Calculations on CrRu$_{4}$Al$_{3}$ (I4/mmm) with r²SCAN yield a mean Bader basin volume (Cr) of 9.4 Å³, a mean Bader basin volume (Ru) of 20.2 Å³ and a mean Bader basin volume (Al) of 4.9 Å³. Calculations on NbRhIn (Immm) with r²SCAN yield a mean Bader basin volume (Nb) of 15.5 Å³, a mean Bader basin volume (Rh) of 18.8 Å³ and a mean Bader basin volume (In) of 17.2 Å³. With r²SCAN, we obtain for V$_{4}$NiRh$_{4}$ (I4/mmm) a mean Bader basin volume (V) of 10.7 Å³, a mean Bader basin volume (Ni) of 11.2 Å³ and a mean Bader basin volume (Rh) of 16.1 Å³. Calculations on WMoTe$_{2}$Se$_{2}$ (P$\bar{6}$m2) with r2SCAN+rVV10 yield a mean Bader basin volume (W) of 14.9 Å³, a mean Bader basin volume (Mo) of 15.5 Å³, a mean Bader basin volume (Te) of 28.8 Å³ and a mean Bader basin volume (Se) of 25.1 Å³. Calculations on SrPtSn (P$\bar{6}$2m) with r²SCAN yield a mean Bader basin volume (Sr) of 17.9 Å³, a mean Bader basin volume (Pt) of 29.3 Å³ and a mean Bader basin volume (Sn) of 25.2 Å³. Calculations on Ba$_{4}$Mg(CN$_{2}$)$_{4}$F$_{2}$ (P2$_{1}$/c) with r²SCAN yield a mean Bader basin volume (Ba) of 23.8 Å³, a mean Bader basin volume (Mg) of 5.0 Å³, a mean Bader basin volume (C) of 6.2 Å³, a mean Bader basin volume (N) of 16.8 Å³ and a mean Bader basin volume (F) of 13.7 Å³. With r²SCAN, we obtain for Ca2Pd3Si5 (Ibam) a mean Bader basin volume (Ca) of 13.0 Å³, a mean Bader basin volume (Pd) of 20.9 Å³ and a mean Bader basin volume (Si) of 16.7 Å³. With r²SCAN, we obtain for Ba4EuPt3O12 (C2/m) a mean Bader basin volume (Ba) of 23.6 Å³, a mean Bader basin volume (Eu) of 14.1 Å³, a mean Bader basin volume (Pt) of 12.3 Å³ and a mean Bader basin volume (O) of 13.3 Å³. Calculations on Hf2TiFe2Pd2As4 (Pm) with r²SCAN yield a mean Bader basin volume (Hf) of 13.6 Å³, a mean Bader basin volume (Ti) of 10.7 Å³, a mean Bader basin volume (Fe) of 12.5 Å³, a mean Bader basin volume (Pd) of 18.3 Å³ and a mean Bader basin volume (As) of 21.3 Å³. Calculations on Ba3In2GeSi (Imm2) with r²SCAN yield a mean Bader basin volume (Ba) of 31.9 Å³, a mean Bader basin volume (In) of 32.3 Å³, a mean Bader basin volume (Ge) of 40.3 Å³ and a mean Bader basin volume (Si) of 40.0 Å³. With r2SCAN+rVV10, we obtain for In$_{7}$Cl$_{9}$ (Pa$\bar{3}$) a mean Bader basin volume (In) of 25.9 Å³ and a mean Bader basin volume (Cl) of 28.5 Å³. Calculations on AgPbRhF$_{6}$ (P4$_{2}$nm) with r²SCAN yield a mean Bader basin volume (Ag) of 20.4 Å³, a mean Bader basin volume (Pb) of 22.5 Å³, a mean Bader basin volume (Rh) of 12.3 Å³ and a mean Bader basin volume (F) of 15.2 Å³.